According to DFT-r2SCAN, ScCoSn4 in Fmmm has an electronic density of states near the Fermi level (within about 0.4 eV) of 0.486 states/eV per atom. According to optB86b-vdW, a substitutional Au impurity at the Al site (site 1 of 3) in orthorhombic MnAl<sub>6</sub> (1 in 24) has an electronic density of states near the Fermi level (within about 0.4 eV) of 0.422 states/eV per atom. According to DFT-HSE06, neutral Hf on the Ir site in intermetallic Hf<sub>3</sub>Ir<sub>2</sub>Au<sub>3</sub> in P-62m, No. 189 (24-atom cell) (remark: doubtful) has an electronic density of states near the Fermi level (within about 0.4 eV) of 0.424 states/eV per atom. At the DFT-PBEsol level, Mn<sub>2</sub>MoWPt<sub>2</sub>Ni<sub>2</sub> in Fmmm, No. 69 (remark: doubtful) shows an electronic density of states near the Fermi level (within about 0.4 eV) of 0.861 states/eV per atom, a spin polarization near the Fermi level of -13.66 %, a largest on-site spin moment of 1.820 Bohr magnetons, a MAE per atom (> 0 for easy axis) of 0.182 meV/atom, a MAE density (easy axis if positive) of 2.260 MJ/m³ and a μ<sub>orb</sub> of the most magnetic element of 0.042 Bohr magnetons. According to DFT-PBEsol, the calcium ruthenium iron phosphide CaRuFeP<sub>2</sub> in I-4m2, No. 119 has an electronic density of states near the Fermi level (within about 0.4 eV) of 0.443 states/eV per atom. At the r2SCAN+rVV10+SOC level, a substitutional Pb impurity at the Ga site in intermetallic LaY<sub>3</sub>Ga<sub>4</sub> in P4/mmm, No. 123 (1 in 16) shows an electronic density of states near the Fermi level (within about 0.4 eV) of 0.462 states/eV per atom. At the DFT-PBEsol level, a substitutional Ta impurity at the Ca site in calcium yttrium selenide Ca<sub>6</sub>YSe<sub>8</sub> in I4/mmm, No. 139 (1 in 12) shows an electronic density of states near the Fermi level (within about 0.4 eV) of 0.236 states/eV per atom. At the DFT-r2SCAN level, the lanthanum lead carbide La<sub>3</sub>PbC in R-3m, No. 166 shows an electronic density of states near the Fermi level (within about 0.4 eV) of 0.523 states/eV per atom. According to DFT-HSE06, a neutral V vacancy (site 5 of 7) in V13Cr3 in Amm2 (32-atom cell) has an electronic density of states near the Fermi level (within about 0.4 eV) of 0.941 states/eV per atom. According to SG4, a substitutional Al impurity at the Ge site in calcium lanthanum palladium germanide CaLaPd<sub>4</sub>Ge<sub>2</sub> in P-6m2, No. 187 (1 in 8) has an electronic density of states near the Fermi level (within about 0.4 eV) of 0.571 states/eV per atom. According to BEEF-vdW, a neutral Sb vacancy in MnNi5Sb in P4/mmm (28-atom cell) has an electronic density of states near the Fermi level (within about 0.4 eV) of 1.171 states/eV per atom, a spin polarization near the Fermi level of 4.08 %, a net μ<sub>spin</sub> per cell of 19 Bohr magnetons and a largest on-site spin moment of 3.288 Bohr magnetons. At the DFT-r2SCAN level, a substitutional Ta impurity at the Nb site in hafnium niobium copper silicide HfNbCuSi<sub>2</sub> in C2/m, No. 12 (1 in 6) shows an electronic density of states near the Fermi level (within about 0.4 eV) of 0.252 states/eV per atom. At the DFT-HSE06 level, Ge substituting for Sn (site 4 of 4) in Ag9Cu3Sn4 in Pm (1 in 8) shows an electronic density of states near the Fermi level (within about 0.4 eV) of 0.246 states/eV per atom. At the r2SCAN+SOC level, a neutral vacancy on the Mg sublattice (6-fold site) in intermetallic Mg<sub>5</sub>PdZn<sub>2</sub> in Fmmm, No. 69 (32-atom cell) shows an electronic density of states near the Fermi level (within about 0.4 eV) of 0.326 states/eV per atom. At the DFT-PBEsol level, Ba2Zn4Ga3Ge in C222 shows an electronic density of states near the Fermi level (within about 0.4 eV) of 0.454 states/eV per atom. At the DFT-r2SCAN level, intermetallic NbRhCu<sub>4</sub> in F-43m, No. 216 shows an electronic density of states near the Fermi level (within about 0.4 eV) of 0.369 states/eV per atom. According to DFT-HSE06, a neutral vacancy on the Pd sublattice in intermetallic PdAu<sub>4</sub>In in C2/m, No. 12 (36-atom cell) has an electronic density of states near the Fermi level (within about 0.4 eV) of 0.257 states/eV per atom. According to BLYP, a substitutional Zn impurity at the Fe site (site 6 of 7) in intermetallic MnFe<sub>7</sub>Pt<sub>3</sub>Ni<sub>3</sub> in P4mm, No. 99 (14.3% Zn) has an electronic density of states near the Fermi level (within about 0.4 eV) of 0.934 states/eV per atom, a spin polarization near the Fermi level of -34.83 %, a net μ<sub>spin</sub> per cell of 21.66 Bohr magnetons and a largest on-site spin moment of 2.899 Bohr magnetons. According to DFT (LDA), neutral H at an interstitial site in intermetallic ZrAl<sub>3</sub> in C2/m, No. 12 (32-atom cell) has an electronic density of states near the Fermi level (within about 0.4 eV) of 0.261 states/eV per atom. At the DFT (LDA) level, a neutral Rh vacancy in IrRhNiAl3 in P3m1 (36-atom cell) shows an electronic density of states near the Fermi level (within about 0.4 eV) of 0.441 states/eV per atom. At the DFT-PBEsol level, the lanthanum nickel nitride LaNiN in P4<sub>2</sub>/mmc, No. 131 shows an electronic density of states near the Fermi level (within about 0.4 eV) of 0.575 states/eV per atom. At the DFT-PBEsol level, a neutral Pt vacancy in Pt4Ag5 in I4/mmm (27-atom cell) shows an electronic density of states near the Fermi level (within about 0.4 eV) of 0.659 states/eV per atom. At the DFT-r2SCAN level, neutral Sb on the As site in HfZrSbAs in P6<sub>3</sub>mc, No. 186 (32-atom cell) shows an electronic density of states near the Fermi level (within about 0.4 eV) of 0.303 states/eV per atom. According to DFT-HSE06, a neutral vacancy on the Pt sublattice in hafnium platinum telluride HfPtTe<sub>4</sub> in P-3m1, No. 164 (24-atom cell) has an electronic density of states near the Fermi level (within about 0.4 eV) of 0.209 states/eV per atom.